1. HISr in P4/nmm, tetragonal: DFT-HSE06 calculated least direct gap 4.45 eV
2. AlO4P in P3_1, trigonal: DFT-r2SCAN calculated least direct gap 6.38 eV
3. BaHg2O4Sr in Pnnm, orthorhombic: DFT-HSE06 calculated least direct gap 3.97 eV
4. Ca4SbPO in P4/nmm: r2SCAN+rVV10 calculated least direct gap 1.38 eV
5. MoO3·H2O in Cm, monoclinic: r2SCAN+D4 calculated least direct gap 3.25 eV
6. KLaF4 in I41/amd: r2SCANh calculated least direct gap 8.81 eV, density 4.15 g/cm³, energy above competing phases 22 meV/atom
7. FeMnO6Y2 in P2_1/c, monoclinic: r2SCAN+U calculated least direct gap 1.33 eV
8. half-Heusler CdLiP in F-43m, cubic: r2SCANh calculated least direct gap 1.58 eV, density 4.44 g/cm³ [expt.: band gap 1.3 eV (half-Heusler)]
9. SrAl2Se4 in I422: DFT-HSE06 calculated least direct gap 4.11 eV
10. BaCa3O4 in I4/mmm: DFT-HSE06 calculated least direct gap 3.94 eV, density 4.20 g/cm³, energy above competing phases 132 meV/atom
11. CdPdF6 in R-3: DFT-HSE06 calculated least direct gap 4.13 eV
12. antifluorite Li2S: r2SCAN+rVV10 calculated least direct gap 4.94 eV